Computed values

Compound	Space group	Case	Method	Remark	Result	observed
ordered W$_{0.25}$Mo$_{0.75}$O$_{3}$	Pm	applied [010]–[100] shear of +2.25%	LDA	-	hole effective mass m$_{h}$* harmonically averaged over directions 1.718 m0	-
La2Au3Sb	Pmm2	-0.5% biaxial strain in the (001) plane	PET-MAD-S 1.6 (machine-learned potential)	-	energy relative to the unstrained structure 0.331 meV/atom; ⟨σ$_{∥}$⟩ (tension positive) -0.422 GPa	-
B1 SiC	-	+3% (001) biaxial strain, out-of-plane dimension fixed	PBEsol	-	lowest zone-center optical phonon frequency (negative if imaginary) 244.5 cm^-1	-
BiSb5Te9	-	sheet	WC	-	electron band mass 0.09 m0	-
Ti2VPt	Fm-3m	-	r2SCAN	-	lowest zone-center optical phonon frequency (negative if imaginary) 183.2 cm^-1	-
WHfO$_{5}$	Pmma	-	CHGNet 0.3.0 (machine-learned potential)	-	bulk modulus 198 GPa	-
8H-ZnS	-	-	r2SCAN	-	hole effective mass m$_{h}$* harmonically averaged over directions 0.439 m0	ZnS (phase not stated): hole mass 0.59 m_e
TeSe	P1	P1-ordered, unlike-pair fraction 67%	PBEsol	-	ΔE relative to the C2 ordered structure (100% unlike pairs) 5.253 meV/atom	-
ordered ZnS$_{0.5}$Te$_{0.5}$	P3m1	-	PBEsol	-	density 5.138 g/cm3; mean nearest-neighbor separation 2.402 Å; lattice constant a 4.039 Å; unit cell dimension c 6.645 Å; mean Zn-site bond distance (CN = 4) 2.485 Å	-
ordered Mg$_{0.75}$Zn$_{0.25}$O	P3m1	-	PBEsol	-	electron band mass 0.31 m0	-
AlGaB$_{2}$N$_{4}$	Cm	-	r2SCAN	-	hole effective mass m$_{h}$* harmonically averaged over directions 0.673 m0	-
Sr2Ni2O5	Pbam	-	PBE+U	-	lattice constant a 5.538 Å; lattice parameter b 10.83 Å; unit cell dimension c 3.860 Å	-
Sn2PtS5Se	Cm	+3% biaxial strain in the (100) plane	PBE+D3(BJ)	-	hole effective mass m$_{h}$* harmonically averaged over directions 0.545 m0; energy relative to the unstrained structure 10.24 meV/atom; ⟨σ$_{∥}$⟩ (tension positive) 2.483 GPa	-
HfS$_{2}$	-	2D sheet	PET-OMat-S (machine-learned potential)	-	average in-plane Young's modulus Y$_{2D}$ 72.33 N/m	-
Pb3Sn2S2Se3	R3m	-	PBE	-	transverse wave speed c$_{T}$ in a polycrystalline solid 1.486 km s⁻¹; Debye characteristic temperature from elastic data 162.5 K	-
CuSiO$_{3}$	Imm2	-	r2SCAN	-	net magnetization 0.20 μ_B/atom	-
ordered TiGa$_{0.5}$Al$_{0.5}$	P4/mmm	(001) in-plane biaxial strain of +2.25%	LDA	-	lowest zone-center optical phonon frequency (negative if imaginary) 158.6 cm^-1	-
NbBiBa$_{2}$O$_{6}$	P4/mmm	-	SevenNet-l3i5 (machine-learned potential)	-	lowest zone-center optical phonon frequency (negative if imaginary) -196.7 cm^-1	-
W$_{2}$GaCuO$_{8}$	P2	-	PBEsol	-	calculated E$_{g}$ (direct) 0.594 eV	-
Bi$_{3}$AlIn$_{2}$	P3m1	-	LDA	without LO-TO splitting	highest-frequency Γ mode without LO–TO splitting 281 cm^-1	-
Zn$_{2}$Mg$_{5}$O$_{7}$	R-3m	uniaxial strain ε = +1.5% along [11-20]	rigid-ion Morse (force field)	-	volume per atom 9.5 Å3/atom	-
In$_{3}$Co	P6$_{3}$/mmc	-	PBEsol	-	enthalpy of formation 0.29 eV/atom	-
TiNbN2	P-6m2	-	vdW-DF-C09	-	volume per atom 10.2 Å3/atom	-
Ca$_{4}$PSbO	I4mm	(001) in-plane biaxial strain of -0.8%	PBE	-	volume per atom 24.0 Å3/atom	-